Si4 Ta1 W1 in P4/mmm / r2SCAN+rVV10, with independent particles / 365 nm k value of the film 2.39 / refractive index n of the film at 365 nm 3.97
As4 Fe2 Ir1 Ni1 Ta1 Ti3 in Pmm2 / r2SCAN with the gap of HSE06, with independent particles / 365 nm k value of the film 2.75 / refractive index n of the film at 365 nm 3.99
Al1 Os2 Ti1 in P4/mmm / r2SCAN, with independent particles / 365 nm k value of the film 3.14 / refractive index n of the film at 365 nm 4.11
Ir1 Os2 Re4 in P63/mmc / r2SCAN, with independent particles / 365 nm k value of the film 3.93 / refractive index n of the film at 365 nm 4.06
Ga4Bi3Sb in I-42m / r2SCAN, with independent particles / 365 nm k value of the film 2.74 / refractive index n of the film at 365 nm 3.92
Al4 Be20 Co4 Ru1 Si1 in R3m / r2SCAN with the gap of HSE06, with independent particles / 365 nm k value of the film 2.63 / refractive index n of the film at 365 nm 3.93
O4 Sb1 Ta1 in Cc / r2SCAN with the gap of HSE06, with independent particles / 365 nm k value of the film 0.00 / refractive index n of the film at 365 nm 2.51
Al1 Ga1 Os1 in Fdd2 / r2SCAN with the gap of HSE06, with independent particles / 365 nm k value of the film 1.64 / refractive index n of the film at 365 nm 4.00
C11b molybdenum disilicide / r2SCAN, with independent particles / 365 nm k value of the film 2.37 / refractive index n of the film at 365 nm 4.68
2H-molybdenum ditelluride / r2SCAN+rVV10 with the gap of HSE06, with independent particles / 365 nm k value of the film 1.87 / refractive index n of the film at 365 nm 3.68
Al1 Rh1 Ru1 Zr1 in P4/nmm / r2SCAN, with independent particles / 365 nm k value of the film 2.34 / refractive index n of the film at 365 nm 4.16
half-Heusler NbIrGe / r2SCAN with the gap of HSE06, with independent particles / 365 nm k value of the film 2.75 / refractive index n of the film at 365 nm 4.10